formula & symmetry & system & theory & remark & zero-phonon line for hole capture in charge state -2 [eV] & relaxation energy E$_{rel}$ (hole capture, initial charge -2) [eV] & classical NMP hole-capture barrier (initial charge state -2) [eV] \\
\hline
BiSbTe$_3$ & P2/m, #10 & $\mathrm{Ga_{Sb}}$ defect, ordered phase of the alloy & r2SCAN+rVV10 with HSE06 band edges & an unsure finite-size correction; a lower state may be missing; this method missed its lab check on levels & 0.38 & 0.13 & 0.12 \\